First-principles data

HSE06 predicts that a sheet of TiSSe (on the lattice of SnSSe) has a calculated smallest direct gap of 1.145 eV.
PET-OMat-S (machine-learned potential) gives the titanium molybdenum nitride TiMo2N3 (P63/mmc, #194) a bulk elastic modulus of 313 GPa.